First-principles data

When ScAgZn4 in #186 is calculated with vdW-DF2 (remark: doubtful), the energy of mixing from ScZn2 and AgZn2 in the P63/mmc structure is -18.53 meV/atom.